PBEsol ΔSCF on r2SCAN+rVV10 geometries run on uncovered (111) face of aluminum, C atom (bonded to O and Co; one of 2 alike) of intact adsorbed CoCp(CO)2, surface coverage 0.91 nm⁻² (remark: not checked against measurements; partly dissociated, with a bond stretched by over 18%) finished: C 1s CLS (ref. C bonded to O and Co in gaseous Co(C5H5)(CO)2, work function of the adsorbate-free surface added) = -2.58 eV
HSE06 on r2SCAN geometries run on a-InGaZnO4 obtained at a quenching rate of 270 K ps⁻¹, O atom (bonded to 1 In, 1 Ga and 2 Zn; 3.86 Å from the defect) at an O vacancy with one H 2.3 Å away (charge -1; as H on metal; the missing O was bonded to 2 In and 2 Zn; the metals nearest to the vacant site are Zn at 1.6 Å, In at 1.8 Å, Zn at 1.9 Å, In at 2.3 Å and Ga at 3.4 Å) (remark: such values missed their lab check; a learned potential made the glass; it may ionize in a larger cell; metals trap two of the electrons, and in HSE06 such forms are almost never as stable as charge +1) finished: ¹⁷O quadrupolar coupling constant C_Q = -1.54 MHz
r2SCAN with semicore states run on amorphous In-Ga oxide (In:Ga = 1:5), Ga atom (bonded to 4 O at 1.85 to 1.91 Å), defect-free, quenched sample 8 (remark: such values missed their lab check; a learned potential made the glass) finished: ⁷¹Ga quadrupolar coupling constant C_Q = 22.1 MHz
HSE06 (partly with r2SCAN force constants) + T-matrix run on 4H-carborundum, carbon-site lithium (Li_C), 4H polytype, Li displaced from the quasi-cubic C site into a vacancy-interstitial-like configuration, q = -1 (remark: not checked against measurements; the defect's scattering is probably a little low; a charged defect's resonance can depend on the cell's size; from a small supercell, whose images affect the defect strongly) finished: frequency of the lowest phonon-scattering resonance, sharp or broad, determined from scattering phase shifts = 6.9 THz
ωB97X-D3(BJ) run on pre-reaction complex of the gas-phase ligand exchange AlH2F + BH3 → AlH3 + BH2F, multiplicity = 1 finished: entropy difference ΔS vs. free reactants (298 K, 1 bar) = -135.6 J/(mol K), length of the extra aluminum-boron bond connecting the two reaction partners = 2.12 Å, MBO of the extra Al–B bond between the two reactants = 0.41, length of the extra hydrogen-boron bond connecting the two reaction partners = 1.28 Å, MBO of the extra H–B bond between the two reactants = 0.53, Σq_Hirshfeld (atoms of reactant 1) = 0.16 e
r2SCAN meta-GGA run on Ti2AlC [P63/mmc], vacancy-mediated migration of calcium, Al-site substitutional–vacancy pair, vacancy also on the Al site (remark: a structure wasn't relaxed in its final electronic state) finished: net atomic charge of Ca from Bader analysis, lowest-energy state = 0.98 e, local magnetic moment on Ca in the most stable configuration = 0 Bohr magnetons, defect-induced volume change upon relaxation, lowest-energy state = 10.1 Å3, nearest calcium-titanium separation in the lowest-energy state = 2.91 Å, nearest calcium-aluminum separation in the lowest-energy state = 3.13 Å
DFT (PBEsol) run on N at the Σ13 (510)[001] symmetric tilt grain boundary in bcc W, one solute atom per 0.77 nm² (remark: only its sign in r2SCAN was checked against measurements) finished: free-surface minus interface segregation energy per solute atom (Rice-Wang, negative = embrittling), with the solute at its as-cleaved surface site = -1.04 eV
r2SCAN+rVV10 run on polar orthorhombic ZrO2 (space group 29) with cation-site Ga at 6.25% and compensating O vacancies on 1.56% of the O sublattice, uniform switching with polar-spacer interchange, (001) film, ε_biax = +1%, one quasirandom Zr30Ga2O63 cell finished: average displacement of the anions with respect to the cations = 0.430 Å, anion effective charge Z_eff averaged over its displacement = -1.93 e